Calculated properties

Q: What does MACE-MPA-0 (machine-learned potential) give for ScWO4 [Cmmm] (remark: doubtful: it relaxed to a cell whose proportions differ from the given one's by over 8%)?
A: The volume is 12.3 Å³/atom.

Q: What does r²SCAN give for KLiMgS2 [I-4m2]?
A: The volume is 22.1 Å³/atom.

Q: What does DFT-LDA give for Sr2NF [R-3m]?
A: The formation energy is -2.18 eV/atom.

Task: estimate the GGA-PBEsol result for ZrPtGe [P2_1/m].
Answer: elastic Debye temperature 244.0 K

Task: estimate the HSE06@PBE result for SrAs2O6 [P-31m] (on the lattice of HgAs2O6).
Answer: computed smallest direct gap 5.690 eV

Q: What does mBEEF give for Rb2Cd2OSe2 [C2/m]?
A: The electron effective mass is 0.26 m_e.

Task: estimate the HSE result for Lu6TeO12 [R-3] (remark: without LO-TO splitting).
Answer: highest zone-center phonon 733 cm-1

Task: estimate the GGA-PBEsol result for Ba4Tl3InBi4 [Cm].
Answer: bulk modulus 29 GPa